DFT results

With DFT-PBEsol, we obtain for trigonal LiNiOS [P3m1] a ρ of 4.260 g cm⁻³, a ⟨d_NN⟩ of 2.101 Å, a unit-cell edge length a of 3.005 Å, a unit cell dimension c of 5.667 Å and a ⟨d⟩ from the Ni site to its 7 NNs of 2.147 Å.
Calculations on cubic Li3Bi with DFT-PBEsol yield a ρ of 5.201 g cm⁻³, a ⟨d_NN⟩ of 2.878 Å, a unit-cell edge length a of 6.645 Å and a ⟨d⟩ from the Bi site to its 8 NNs of 2.878 Å. Measurements on it find a density of 5.03 g/cm³ (cubic, X-ray) and a = 6.721 Å (cubic BiF3 type).
Calculations on tetragonal Fe2As [P4/nmm] (alternating spin-up and spin-down (100) planes) with DFT-PBEsol yield a ρ of 8.477 g cm⁻³ and a ⟨d_NN⟩ of 2.327 Å.
With DFT-PBEsol, we obtain for monoclinic CaZnO2 [C2/m] a ρ of 4.862 g cm⁻³, a unit-cell edge length a of 5.425 Å, a lattice constant b of 9.935 Å, a unit cell dimension c of 5.424 Å, a conventional-cell β of 105.5 deg and a ⟨d⟩ from the Ca site to its 6 NNs of 2.330 Å.
With DFT-PBEsol, we obtain for monoclinic ordered RbGeBr1.5I1.5 [Cm] a ρ of 4.205 g cm⁻³, a ⟨d_NN⟩ of 2.905 Å, a unit-cell edge length a of 8.109 Å, a lattice constant b of 8.037 Å, a unit cell dimension c of 11.35 Å and a conventional-cell β of 91.28 deg.
Calculations on hexagonal Al2SbBr [P-6m2] with rev-vdW-DF2 yield a ρ of 3.614 g cm⁻³, a ⟨d_NN⟩ of 2.706 Å, a unit-cell edge length a of 3.634 Å, a unit cell dimension c of 20.54 Å and an average Al-site bond length (first coordination sphere) of 2.726 Å.
Calculations on orthorhombic CaSO4 [Pmn21] with DFT-PBE yield a ρ of 2.765 g cm⁻³, a ⟨d_NN⟩ of 1.625 Å, a unit-cell edge length a of 6.848 Å, a lattice constant b of 4.894 Å, a unit cell dimension c of 4.878 Å and a ⟨d⟩ from the Ca site to its 6 NNs of 2.426 Å. Experiment gives CaSO4 (CaSO4 II (anhydrite), Cmcm) a density of 2.96 g/cm³.
Calculations on orthorhombic BaGeZr2O6 [Pmm2] with DFT-PBEsol yield a ρ of 5.673 g cm⁻³, a ⟨d_NN⟩ of 2.119 Å, a unit-cell edge length a of 4.137 Å, a lattice constant b of 8.266 Å, a unit cell dimension c of 4.181 Å and a ⟨d⟩ from the Ge site to its 4 NNs of 2.174 Å.
Calculations on trigonal TiSnS2Se2 [P3m1] with PBE+D3(BJ) yield a ρ of 4.848 g cm⁻³, a ⟨d_NN⟩ of 2.547 Å, a unit-cell edge length a of 3.607 Å, a unit cell dimension c of 11.81 Å and a ⟨d⟩ from the Ti site to its 6 NNs of 2.518 Å.
With DFT-PBEsol, we obtain for cubic BaPbNb2O6 [Fm-3m] a ρ of 7.774 g cm⁻³, a ⟨d_NN⟩ of 2.198 Å, a unit-cell edge length a of 8.119 Å and a ⟨d⟩ from the Pb site to its 12 NNs of 2.870 Å.
Calculations on AlTaO4 [P-4m2] with DFT-PBEsol yield a ρ of 7.710 g cm⁻³, a ⟨d_NN⟩ of 1.910 Å, a unit-cell edge length a of 3.386 Å, a unit cell dimension c of 5.108 Å and a ⟨d⟩ from the Al site to its 4 NNs of 1.910 Å. Experiment gives AlTaO4 (alumotantite, Pbcn) a density of 7.47 g/cm³.
Calculations on orthorhombic MgZn2O3 [C222] with DFT-PBE yield a ρ of 4.566 g cm⁻³, a ⟨d_NN⟩ of 1.991 Å, a unit-cell edge length a of 4.627 Å, a lattice constant b of 13.88 Å and a unit cell dimension c of 4.600 Å.
With DFT-PBE, we obtain for orthorhombic ordered Zr0.5Ti0.5Ge [Pmmn] a ρ of 6.614 g cm⁻³, a ⟨d_NN⟩ of 2.673 Å, a unit-cell edge length a of 3.829 Å, a lattice constant b of 7.536 Å, a unit cell dimension c of 4.948 Å and a ⟨d⟩ from the Zr site to its 12 NNs of 2.988 Å.
With DFT-PBE, we obtain for cubic Fe3Al [Fm-3m] a ρ of 6.835 g cm⁻³, a ⟨d_NN⟩ of 2.485 Å, a unit-cell edge length a of 5.739 Å and a ⟨d⟩ from the Fe site to its 8 NNs of 2.485 Å. Experimentally, it has a density of 6720 kg/m³ (DO3, nominal Fe3Al, alloy listed with about 2.5 wt% Cr and 1 wt% Nb) and a = 5.793 Å (D03, XRD).
Calculations on trigonal NbSnS2Se2 [P3m1] with PBE+D3(BJ) yield a ρ of 5.630 g cm⁻³, a ⟨d_NN⟩ of 2.584 Å, a unit-cell edge length a of 3.508 Å, a unit cell dimension c of 12.00 Å and a ⟨d⟩ from the Sn site to its 6 NNs of 2.655 Å.
Calculations on orthorhombic ordered Sn0.5Ge0.5O2 [Imm2] with DFT-PBE yield a ρ of 6.330 g cm⁻³, a ⟨d_NN⟩ of 1.951 Å, a unit-cell edge length a of 6.584 Å, a lattice constant b of 6.628 Å and a unit cell dimension c of 12.28 Å.
With DFT-PBE, we obtain for trigonal HfSi3C4 [P3m1] a ρ of 5.459 g cm⁻³, a ⟨d_NN⟩ of 1.932 Å, a unit-cell edge length a of 3.193 Å, a unit cell dimension c of 10.71 Å and a ⟨d⟩ from the Hf site to its 4 NNs of 2.119 Å.
With rev-vdW-DF2, we obtain for hexagonal WSbI [P-6m2] a ρ of 9.898 g cm⁻³, a ⟨d_NN⟩ of 2.808 Å, a unit-cell edge length a of 3.374 Å, a unit cell dimension c of 14.72 Å and a ⟨d⟩ from the Sb site to its 3 NNs of 2.794 Å.
With DFT-r2SCAN, we obtain for tetragonal Hf3SiCN3 [P4mm] a ρ of 11.15 g cm⁻³, a ⟨d_NN⟩ of 2.146 Å, a unit-cell edge length a of 3.177 Å, a unit cell dimension c of 9.108 Å and a ⟨d⟩ from the Si site to its 6 NNs of 2.266 Å.
With DFT-PBEsol, we obtain for tetragonal ordered ZnS0.5Se0.5 [P-4m2] a ρ of 4.829 g cm⁻³ and a ⟨d_NN⟩ of 2.361 Å.
With DFT-PBEsol, we obtain for tetragonal Pb2NbSnO6 [P4/mmm] a ρ of 8.857 g cm⁻³, a ⟨d_NN⟩ of 2.182 Å, a unit-cell edge length a of 4.077 Å, a unit cell dimension c of 8.143 Å and a ⟨d⟩ from the Nb site to its 6 NNs of 2.016 Å.
With DFT-PBE, we obtain for cubic PdTe2 [Pa-3] a ρ of 8.050 g cm⁻³, a ⟨d_NN⟩ of 2.762 Å, a unit-cell edge length a of 6.682 Å and a ⟨d⟩ from the Te site to its 4 NNs of 2.820 Å. In experiments on PdTe2 (CdI2 type, P-3m1), the density is 8.29 g/cm³ (polycrystal).
Calculations on cubic ordered Cd0.5Mg0.5Ga2O4 [F-43m] (+1% (001) biaxial strain) with DFT-PBEsol yield a ρ of 5.820 g cm⁻³, a ⟨d_NN⟩ of 2.005 Å, a d_min(O–first shell) of 1.985 Å, a distance from O to its farthest first-shell neighbor of 2.109 Å and an ε_⊥ (normal to the (001) plane) of -1.343 %.
With PBE+D3(BJ), we obtain for trigonal TaReS3Te [P3m1] a ρ of 8.293 g cm⁻³, a ⟨d_NN⟩ of 2.481 Å, a unit-cell edge length a of 3.350 Å, a unit cell dimension c of 12.17 Å and a ⟨d⟩ from the Ta site to its 6 NNs of 2.612 Å.
Calculations on hexagonal LaAlO3 [P63/mmc] with DFT-PBE yield a ρ of 5.157 g cm⁻³, a ⟨d_NN⟩ of 1.980 Å, a unit-cell edge length a of 3.741 Å, a unit cell dimension c of 11.36 Å and a closest interatomic contact involving aluminum of 1.777 Å. When LaAlO3 (pseudocubic perovskite, R-3c) is measured, the density is 6.51 g/cm³ (single crystal, 298 K).
Calculations on cubic MnLi [Pm-3m] with DFT-PBE yield a ρ of 3.531 g cm⁻³, a ⟨d_NN⟩ of 2.664 Å, a unit-cell edge length a of 3.076 Å and a ⟨d⟩ from the Li site to its 8 NNs of 2.664 Å.
Calculations on orthorhombic CuCo7 [Cmm2] with DFT-PBE yield a ρ of 9.001 g cm⁻³, a ⟨d_NN⟩ of 2.474 Å, a unit-cell edge length a of 5.001 Å, a lattice constant b of 8.097 Å, a unit cell dimension c of 4.339 Å and a ⟨d⟩ from the Cu site to its 12 NNs of 2.500 Å.
With DFT-PBE, we obtain for tetragonal ordered InCl0.5Br0.5 [P4/mmm] a ρ of 4.726 g cm⁻³, a ⟨d_NN⟩ of 3.379 Å, a unit-cell edge length a of 3.932 Å, a unit cell dimension c of 7.842 Å and a ⟨d⟩ from the In site to its 14 NNs of 3.628 Å.
With PBE+D3(BJ), we obtain for monoclinic GaSb3Se2Te4 [Cm] (remark: doubtful: the cells may differ in a second way, such as a distortion that only some of them made, so their differences needn't come from the stated change) a ρ of 6.531 g cm⁻³, a ⟨d_NN⟩ of 2.895 Å, a unit-cell edge length a of 7.156 Å, a lattice constant b of 4.126 Å, a unit cell dimension c of 19.16 Å and a conventional-cell β of 97.34 deg.
Calculations on Hg2SSe [Cm] with DFT-r2SCAN yield a ρ of 7.620 g cm⁻³, a ⟨d_NN⟩ of 2.601 Å, a unit-cell edge length a of 15.86 Å, a lattice constant b of 4.286 Å, a unit cell dimension c of 7.429 Å and a conventional-cell β of 117.9 deg.
Calculations on rhombohedral TaWCN [R3m] with DFT-PBEsol yield a ρ of 15.24 g cm⁻³, a ⟨d_NN⟩ of 2.134 Å, a unit-cell edge length a of 3.115 Å, a unit cell dimension c of 15.20 Å and a ⟨d⟩ from the W site to its 6 NNs of 2.219 Å.
Calculations on hexagonal LaGe2 [P6/mmm] with DFT-PBEsol yield a ρ of 6.776 g cm⁻³, a ⟨d_NN⟩ of 2.786 Å, a unit-cell edge length a of 4.395 Å, a unit cell dimension c of 4.162 Å and a ⟨d⟩ from the Ge site to its 3 NNs of 2.538 Å. Experiment gives LaGe2 (α-ThSi2 type, I41/amd) a density of 7.059 g/cm³ (pycnometric).